{"compound": "bare Si(001) slab with the (2×1) reconstruction", "system": "band of the bend of SiH bonded to two Cl and Ge (the higher in wavenumber of 2 such; one mode per cell) at the reacting site after the step SiH2Cl2(g) → SiHCl2* + H* (at the two atoms of one dimer (bare Si and bare Ge)), slab model with a cell area of 2.4 nm²", "method": "DFT (PBEsol)", "remark": "not checked against measurements; the product may have lower forms; rough, from few k-points", "absolute IR intensity A per cell (E ∥ surface, both directions summed) [km/mol]": 48}
{"compound": "gaseous GeMe3(SiCl3)", "system": "name: trimethyl(trichlorosilyl)germane", "method": "ωB97X-D3(BJ)", "ZPVE [eV]": 3.186}
{"compound": "CoSi", "space_group": "P213", "system": "free-standing 0.51 nm thick (111) film, 8 atomic layers, unlike faces with the top one Co-terminated and cut 0.71 Å above the next Si layer", "method": "r2SCAN meta-GGA", "remark": "magnetic here, unlike the bulk, perhaps spuriously", "separation of atomic planes 1 and 2 from the top after relaxation [Å]": 0.551, "separation of atomic planes 2 and 3 from the top after relaxation [Å]": 0.727, "separation of atomic planes 3 and 4 from the top after relaxation [Å]": 0.839}
{"compound": "ordered Sc0.125Al0.875N", "space_group": "Cm", "system": "substitutional Hf on the Sc site, atomically ordered alloy", "method": "HSE06 hybrid DFT", "remark": "this method missed its lab check on levels", "zero-phonon transition energy for hole capture by the q = 0 defect [eV]": 4.91, "lattice reorganization energy λ (h⁺ capture, initial q = 0) [eV]": 1.16, "mean energy of the phonons coupled to hole capture by a centre of charge 0 [meV]": 72, "lower-bound Huang-Rhys factor for capture of a hole by the defect with charge 0": 16.1, "classical barrier ΔEb for non-radiative hole capture in the 0 charge state [eV]": 3.02, "peak emission energy Eem for hole capture at charge 0 (if radiative) [eV]": 3.75}
{"compound": "Co", "space_group": "Fm-3m", "system": "interstitial F, ferromagnetic, another low site, F next to 6 Co, 1.78 Å from the nearest ideal Co site", "method": "r2SCAN on rescaled RPBE geometries", "remark": "not checked against measurements; this functional tends to overestimate metals' moments", "relative energy (above RPBE's most stable site, which has F next to 4 Co; without zero-point energy) [eV]": -0.45}
{"compound": "interstitial H in amorphous In-Ga-Zn oxide (In:Ga:Zn = 1:3:6)", "system": "154-atom sample no. 2", "method": "HSE06 + transition-state theory with r2SCAN prefactors", "remark": "a learned potential made the glass; the activation energy is too high, to judge by measurements", "activation energy of diffusion for the defect in the +1 charge state, 100–400 °C [eV]": 1.29, "log10 of the Arrhenius prefactor of the diffusivity in cm²/s for charge +1 between 100 and 400 °C": -0.6}
{"compound": "decomposition of surface-bound N(CH3)2 to surface-bound CH3NCH2 and hydrogen adatom on Cu(111)", "method": "rev-vdW-DF2", "remark": "not checked against measurements", "surface reaction energy ΔE, each adsorbate in its own cell [eV]": 0.18}
{"compound": "O vacancy near the interface of m-ZrO2(001) on a-SiO2", "system": "0.6 Å into the amorphous SiO2 from interface 1, at a site bonded to 1 Si + 1 Zr, Fermi level at the VBM of monoclinic ZrO2, against O2 molecules", "method": "HISS", "remark": "one site in one model; not checked against measurements", "E_form(q = +2) [eV]": -4.14, "E_form(q = +1) [eV]": 0.99, "E_form(q = 0) [eV]": 5.61, "E_form(q = -1) [eV]": 11.17}
{"compound": "amorphous SiO2 surface with an OH density of 4.1 nm⁻²", "system": "reaction O-H* + (O)2Zr(C5H5)(NMe2)* → (O)3Zr(C5H5)* + HNMe2 (later ligand exchange; following O-H* + ZrCp(NMe2)3 → O-Zr(C5H5)(NMe2)2* + HNMe2 and then O-H* + O-Zr(C5H5)(NMe2)2* → (O)2Zr(C5H5)(NMe2)* + HNMe2; the grafted Zr is bonded to two O of the surface), 1.45 nm² simulation cell", "method": "r2SCAN+rVV10", "remark": "may be largely strain; one patch of a glass that a learned potential made", "d(Zr-O) of the new bond, product [Å]": 2.01}
{"compound": "amorphous Al2O3 surface with an OH density of 7.2 nm⁻²", "system": "full inhibitor layer of tris(dimethylamino)(methyl)silane (bound by SiMe(NMe2)3 + H* → SiC5H15N2* + C2H7N), 1.11 nm² surface unit cell, packing density 1.8 molecules/nm²", "method": "optB88-vdW//r2SCAN+rVV10", "remark": "r2SCAN+rVV10 missed its lab check on layers' densities and losses; one patch of a glass that a learned potential made; the full layer is bonded otherwise than a lone molecule; the slab has a lower form", "mean energy of reaction per molecule [eV]": -1.57, "re-adsorption reaction energy of the least strongly bound molecule [eV]": -1.53}
{"compound": "Al(CH3)2F* → Al(CH3)F* + CH3* on the Al-terminated γ-TiAl (110) surface", "method": "rev-vdW-DF2", "Al-C bond length in the transition state (breaking bond) [Å]": 2.62, "magnitude of the TS imaginary frequency with the slab atoms held fixed [1/cm]": 70, "q_ads(TS), net Bader charge [e]": -1.22, "E_ZPE(TS) − E_ZPE(IS) [eV]": 0.00}
{"compound": "monoclinic gallium oxide", "system": "substitutional Cl on the O site, +1 charge state, on the oxygen site with 3 gallium neighbors between 1.84 and 1.94 Å", "method": "r2SCAN meta-GGA", "remark": "such values missed their lab check", "initial-state O 1s core-level binding energy shift relative to the pristine crystal for an atom 3.1 Å from the defect center (higher value of 2 inequivalent site types at that distance) [eV]": 0.50}
{"compound": "amorphous Ta2O5 with 4.7 OH per nm²", "system": "reaction O-H* + Mo(C6H6)2 → O-Mo(C6H6)(C6H6·H)*, 1.27 nm² cell", "method": "HSE06-D3(BJ)//r2SCAN+rVV10", "remark": "not checked against measurements; a structure isn't fully relaxed; one patch of a glass that a learned potential made; the slab has a lower form", "reaction energy from the separated reactants to the adsorbed products [eV]": -1.22}
{"compound": "decomposition of surface-bound CH2CO to surface-bound CHCO and hydrogen adatom on Mo(110)", "method": "optB88-vdW//rev-vdW-DF2", "remark": "not checked against measurements", "surface reaction energy ΔE, each adsorbate in its own cell [eV]": -0.47}
{"compound": "a-InGaZnO4 model prepared by cooling at 3 K/ps", "system": "Ga atom (bonded to 5 O; 3.82 Å from the defect) at interstitial H (charge +1; as a hydroxyl; nearest metals Zn at 2.3 Å, In at 2.7 Å, In at 2.7 Å, In at 2.8 Å and Zn at 3.0 Å)", "method": "LAK on r2SCAN geometries", "remark": "such values missed their lab check; a learned potential made the glass", "⁷¹Ga C_Q [MHz]": -15.5}
{"compound": "Al2O3 on Si(001)", "system": "Si atom (bonded to 4 Si at 2.35 to 2.36 Å; 8.6 Å into the Si from the interface) in a stack", "method": "HSE06 ΔSCF", "remark": "atoms' shifts narrowly missed their lab check; one small model of the interface; the frozen core made Si's shifts 12% too large in test molecules", "ΔEB(Si 2p) referenced to the average line position inside the silicon [eV]": 0.01}
{"compound": "gaseous SnMe2(CH2Ph)", "system": "name: (benzyl)dimethyltin", "method": "ωB97M-V//ωB97X-D3(BJ)", "remark": "not checked against measurements", "electron affinity E(optimized neutral) − E(optimized anion) [eV]": 1.84}
{"compound": "reaction Ru(tmm)* → Ru* + tmm* on Ru(10-15)", "system": "tmm: trimethylenemethane", "method": "r2SCAN+rVV10//rev-vdW-DF2", "remark": "this method puts whole depositions too far uphill", "surface reaction energy ΔE, each adsorbate in its own cell [eV]": -0.04}
{"compound": "Al1 Os1", "space_group": "Pm-3m", "system": "bound C–vacancy pair, with the vacancy on the Os site,, C coordination: 2 Al + 3 Os, vacancy E_f included, C ref.: CH4 with H2 evolved, Os ref.: pure element", "method": "PBEsol on rescaled r2SCAN geometries", "remark": "not checked against measurements", "solution energy without ZPE correction [eV]": 4.14, "E_sol incl. r2SCAN ZPE [eV]": 3.62}
{"compound": "Al_i in amorphous SrTiO3", "system": "EF = E_CBM − Eg/2", "method": "r2SCAN+rVV10 on r2SCAN geometries", "remark": "not checked against measurements; a learned potential made the glass", "q of the most stable charge state [e]": 3}
{"compound": "gaseous SbO", "system": "name: antimony monoxide", "method": "binary-encounter-Bethe (BEB) theory on Hartree-Fock orbitals with an ωB97M-V threshold", "remark": "not checked against measurements", "total electron impact ionisation cross-section at 70 eV [Å²]": 5.61, "total electron impact ionisation cross-section at 100 eV [Å²]": 5.31, "total electron impact ionisation cross-section at 200 eV [Å²]": 4.08, "total electron impact ionisation cross-section at 500 eV [Å²]": 2.35, "total electron impact ionisation cross-section at 1000 eV [Å²]": 1.41}
{"compound": "the reaction NH3* + F* → NH2* + HF* on Si-terminated tetragonal MoSi2(112)", "method": "harmonic transition-state theory on RPBE//rev-vdW-DF2", "log10 of the site-normalized forward rate constant in s⁻¹ at unit coverages, 200 °C": 0.5, "log10 of the site-normalized forward rate constant in s⁻¹ at unit coverages, 300 °C": 2.5, "log10 of the site-normalized forward rate constant in s⁻¹ at unit coverages, 400 °C": 3.9}
{"compound": "amorphous Si3N4 with surface densities of 4.3 NH2 and 4.3 NH per nm²", "system": "reaction N-H* + HfCl4 → N-HfCl3* + HCl at a full inhibitor layer of butylamine (bound by BuNH2 → C4H11N*; 1.7 per nm²), surface cell area 1.16 nm², p = 10 Pa", "method": "transition-state theory on ωB97M-V//r2SCAN+rVV10", "remark": "not checked against measurements; its edge-sharing tetrahedra may be unusually reactive; no saddle was found; one patch of a glass that a learned potential made; the products lie above the transition state; the slab has a lower form; with estimated vibrations", "log10 of the net turnover frequency in s⁻¹ at 150 °C, neglecting competing reactions": 3.9, "log10 of the net turnover frequency in s⁻¹ at 250 °C, neglecting competing reactions": 4.1, "log10 of the net turnover frequency in s⁻¹ at 350 °C, neglecting competing reactions": 4.1}
{"compound": "4H-silicon carbide", "space_group": "P63mc", "system": "complex of a C self-interstitial and substitutional B on the C site, 4H polytype, charge -1, on the C site with 4 Si at 1.89 Å, atom: Si with 3 C at 1.86 to 1.89 Å and 1 B at 1.89 Å, 1.9 Å from the defect", "method": "r2SCAN meta-GGA", "ground-state Bader charge of Si [e]": 2.61, "Si Bader charge variation ΔQ with respect to the perfect lattice [e]": -0.12}
{"compound": "gas-phase dissociative electron attachment e⁻ + Ir(acac)(C4H6) → Ir(acac)⁻ + 1,3-C4H6", "system": "acac: acetylacetonato, ligand: butadiene", "method": "PBE0-D3(BJ)//ωB97X-D3(BJ)", "remark": "not checked against measurements; a ground state's spin is unsure", "minimum energy thermochemically required for the reaction at 0 K [eV]": 3.58}
{"compound": "isolated neutral He–Kr atom pair", "system": "lowest unrestricted SCF solution located", "method": "scalar-relativistic r2SCAN", "net unpaired electron count at an internuclear distance of 1.6 Å": 0.00, "net unpaired electron count at an internuclear distance of 1.8 Å": 0.00, "net unpaired electron count at an internuclear distance of 2 Å": 0.00, "net unpaired electron count at an internuclear distance of 2.2 Å": 0.00, "net unpaired electron count at an internuclear distance of 2.4 Å": 0.00, "net unpaired electron count at an internuclear distance of 2.6 Å": 0.00}
{"compound": "Hacac on Rh(211)", "system": "Hacac: acetylacetone (enol)", "method": "rev-vdW-DF2", "change in zero-point energy upon adsorption [eV]": 0, "net adsorbate charge (Bader partitioning of the electron density) [e]": -0.24, "adsorption-induced work function change at a coverage of one adsorbate per 1.07 nm² [eV]": -0.53, "largest harmonic frequency of the adsorbed species [1/cm]": 3051}
{"compound": "gaseous BMe2F", "system": "name: fluorodimethylborane", "method": "binary-encounter-Bethe (BEB) theory on Hartree-Fock orbitals with an ωB97M-V threshold", "remark": "not checked against measurements", "total electron impact ionisation cross-section at 100 eV [Å²]": 8.14, "total electron impact ionisation cross-section at 200 eV [Å²]": 6.70, "total electron impact ionisation cross-section at 500 eV [Å²]": 4.05, "total electron impact ionisation cross-section at 1000 eV [Å²]": 2.49}
{"compound": "wurtzite GaN with Sr on 12.5% of the cation sites and Ti on 12.5% of the cation sites", "system": "stress-free, one quasi-random Ga36Sr6Ti6N48 cell", "method": "r2SCAN+rVV10", "effective coordination number of Ga": 3.9, "mean bond distance of Ga to its bonded neighbours [Å]": 1.956, "effective coordination number of Ti": 3.9, "mean bond distance of Ti to its bonded neighbours [Å]": 1.938, "effective coordination number of Sr": 4.1, "mean bond distance of Sr to its bonded neighbours [Å]": 2.398}
{"compound": "Ti(NH3)Br3(a) → TiBr3(a) + NH3(a), TiN(100), N/Ti termination", "method": "r2SCAN+rVV10//rev-vdW-DF2", "remark": "the same calculation in rev-vdW-DF2 missed its lab check", "intrinsic activation energy of the surface step, from the adsorbed reactant [eV]": 0.78}
{"compound": "Ni-terminated δ-Ni2Si(001) with a flat, clean surface", "system": "termination with the outermost layer 0.64 Å above the (Si) layer beneath it, primitive surface unit cell", "method": "r2SCAN + Boltzmann transport", "remark": "this method missed its lab check on pure metals", "surface diffuseness 1 − p (0 = fully specular)": 0.178, "Δρ·d per surface, thick-film limit, averaged over current directions [μΩ cm nm]": 3.24, "resistivity size-effect coefficient per surface, Δρ × t, thick-film limit, transport along [010] [μΩ cm nm]": 3.82, "resistivity size-effect coefficient per surface, Δρ × t, thick-film limit, transport along [100] [μΩ cm nm]": 2.65, "1 - p, unrelaxed (0 for a specular surface)": 0.166, "thickness-normalized surface resistivity contribution, Δρ·t per surface, thick film, hypothetical perfectly diffuse surface [μΩ cm nm]": 18.21}
{"compound": "isolated neutral Y–Pt atom pair", "system": "lowest state found, impact parameter b = 0, vs. Ecm", "method": "scalar-relativistic r2SCAN", "remark": "not checked against measurements; lacks spin-orbit coupling, which matters here", "internuclear separation at closest approach for E = 1 eV [Å]": 1.742, "internuclear separation at closest approach for E = 3 eV [Å]": 1.694, "internuclear separation at closest approach for E = 10 eV [Å]": 1.580, "internuclear separation at closest approach for E = 30 eV [Å]": 1.411, "internuclear separation at closest approach for E = 100 eV [Å]": 1.176}